{"formula": "Zn₄SiGeSe₈", "sg": "I-4, no. 82", "xc": "PBEsol", "conduction-band effective mass [mₑ]": 0.43}
{"formula": "beryllium cadmium zinc sulfide (BeCd₂ZnS₄)", "sg": "R3m, no. 160", "xc": "r²SCAN", "conduction-band effective mass [mₑ]": 0.22}
{"formula": "Cs₂MoOF₅", "sg": "I4mm, no. 107", "xc": "PBEsol", "conduction-band effective mass [mₑ]": 4.96}
{"formula": "gallium sulfide (GaS₂)", "sg": "P-1, no. 2", "case": "two-dimensional structure, 1L nanosheet", "xc": "HISS", "remark": "doubtful", "conduction-band effective mass [mₑ]": 0.36}
{"formula": "ScAsSe", "sg": "Pnma, no. 62", "xc": "TASK", "conduction-band effective mass [mₑ]": 0.48}
{"formula": "indium gallium sulfide (In₅Ga₃S₈)", "sg": "Cm, no. 8", "xc": "rev-vdW-DF2", "conduction-band effective mass [mₑ]": 0.15}
{"formula": "intermetallic Ra₂ZnBi₂", "sg": "Ibam, no. 72", "xc": "HISS", "conduction-band effective mass [mₑ]": 0.51}
{"formula": "LuH2Br", "sg": "R-3m", "xc": "r²SCAN+D4+SOC", "conduction-band effective mass [mₑ]": 0.63}
{"formula": "tin mercury selenide (SnHgSe₂)", "sg": "R3m, no. 160", "case": "two-dimensional structure, 1L nanosheet", "xc": "rVV10", "conduction-band effective mass [mₑ]": 0.12}
{"formula": "CoTeI", "sg": "P2₁/m, no. 11", "xc": "HSE06", "remark": "doubtful", "conduction-band effective mass [mₑ]": 0.48}
{"formula": "potassium iridium telluride (KIrTe₂)", "sg": "C2/m, no. 12", "xc": "LAK", "remark": "doubtful", "conduction-band effective mass [mₑ]": 0.27}
{"formula": "BiSb3SeTe5", "sg": "Cm", "case": "sheet, 2 layers", "xc": "LDA", "conduction-band effective mass [mₑ]": 0.09}
{"formula": "potassium barium cadmium telluride (K₂BaCd₂Te₄)", "sg": "C2/m, no. 12", "xc": "PBEsol", "conduction-band effective mass [mₑ]": 0.19}
{"formula": "CsRbCdNiF₆", "sg": "F-43m, no. 216", "xc": "LMBJ", "remark": "not the ground state", "conduction-band effective mass [mₑ]": 0.63}
{"formula": "Rb₂MgHF₃", "sg": "Immm, no. 71", "xc": "PBEsol", "conduction-band effective mass [mₑ]": 0.70}
{"formula": "Mo2S2SeTe", "sg": "Cm", "case": "sheet, 1 layer", "xc": "r²SCAN+D3(BJ)", "conduction-band effective mass [mₑ]": 0.55}